First-principles data

Task: estimate the DFT (PBEsol) result for PtCuAl4 (C2/m).
Answer: bulk modulus K 118 GPa

Task: estimate the MACE-MPA-0 (machine-learned potential) result for HfU3N4 (Pm-3m).
Answer: bulk modulus K 232 GPa

Task: estimate the PET-OMat-S (machine-learned potential) result for PtCu2Al (C2/m).
Answer: bulk modulus K 156 GPa

Q: What does PET-OMat-S (machine-learned potential) give for ZrVMoGe2 (Pmc2_1)?
A: The bulk modulus K is 154 GPa.

Q: What does DFT (PBEsol) give for SrLaAu3 (Cmcm)?
A: The bulk modulus K is 64 GPa.

Q: What does PET-OMat-S (machine-learned potential) give for Hf5ZrCo4 (P4/mmm)?
A: The bulk modulus K is 135 GPa.

Q: What does DFT (PBEsol) give for MgHfZn2 (Fm-3m)?
A: The bulk modulus K is 93 GPa.

Task: estimate the MACE-MPA-0 (machine-learned potential) result for Zr3Zn2O (P4_132).
Answer: bulk modulus K 126 GPa

Task: estimate the GFN1-xTB (tight binding) result for V4C3Si (P6_3/mmc).
Answer: bulk modulus K 160 GPa

Task: estimate the PET-MAD-S 1.6 (machine-learned potential) result for CdBe3Te4 (I-42m).
Answer: bulk modulus K 51 GPa

Q: What does MACE-MPA-0 (machine-learned potential) give for Ta2NbIn2Se6 (R32)?
A: The bulk modulus K is 42 GPa.

Task: estimate the MACE-MPA-0+D3(BJ) (machine-learned potential) result for ZrICl (C2/m).
Answer: bulk modulus K 31 GPa

Q: What does PET-OMat-S (machine-learned potential) give for CuAg3Cd2Ge2S4Se4 (C2)?
A: The bulk modulus K is 52 GPa.

Q: What does MACE-MPA-0 (machine-learned potential) give for K8Na4P2BiSb (Imm2)?
A: The bulk modulus K is 14 GPa.

Q: What does PET-OMat-S (machine-learned potential) give for Ta5VRhNi (Pmm2)?
A: The bulk modulus K is 202 GPa.

Task: estimate the PET-OMat-S (machine-learned potential) result for Sr4Mg2Bi3P (Cm).
Answer: bulk modulus K 31 GPa

Task: estimate the DFT (PBEsol) result for ZrAu2Al (P6_3/mmc).
Answer: bulk modulus K 153 GPa

Q: What does DFT (PBEsol) give for Hf2ZrTi3N6 (Cm)?
A: The bulk modulus K is 273 GPa.

Q: What does MACE-MPA-0 (machine-learned potential) give for CoIr2Ni3GeSi5 (Pmm2)?
A: The bulk modulus K is 171 GPa.

Q: What does DFT (PBEsol) give for Mg3MnO4 (I4/mmm) (remark: not the ground state)?
A: The bulk modulus K is 150 GPa.

Q: What does DFT (PBEsol) give for In3Al2Ga2P2As5 (Cm)?
A: The bulk modulus K is 67 GPa.

Task: estimate the hybrid DFT (HSE06) result for CsRbK2Pt2Te4 (C2).
Answer: bulk modulus K 23 GPa

Task: estimate the SevenNet-0 (machine-learned potential) result for Hf5TiSi6 (C2).
Answer: bulk modulus K 155 GPa

Q: What does MACE-MPA-0+D3(BJ) (machine-learned potential) give for Na3Sr3AsPSb (P-6)?
A: The bulk modulus K is 40 GPa.

Task: estimate the MACE-MPA-0 (machine-learned potential) result for Mg4Rh8Al3Si (Pm-3m).
Answer: bulk modulus K 162 GPa

Task: estimate the PET-MAD-S 1.6 (machine-learned potential) result for Au2Ag8InSn (P-1).
Answer: bulk modulus K 83 GPa

Task: estimate the PET-OMat-S (machine-learned potential) result for Y4AsTe3 (I4/mmm).
Answer: bulk modulus K 61 GPa

Q: What does MACE-MPA-0 (machine-learned potential) give for NbRu3Ge2 (P4/mmm)?
A: The bulk modulus K is 247 GPa.

Q: What does PET-OMAD-S (machine-learned potential) give for ScInAl4N6 (Cm)?
A: The bulk modulus K is 173 GPa.

Task: estimate the DFT (PBEsol) result for Hg3ZnSe4 (I-42m).
Answer: bulk modulus K 55 GPa

Q: What does GFN1-xTB (tight binding) give for Sn2SiGe (P63mc)?
A: The bulk modulus K is 69 GPa.

Q: What does DFT (PBEsol) give for Ti8Al2CN5 (P-3m1)?
A: The bulk modulus K is 208 GPa.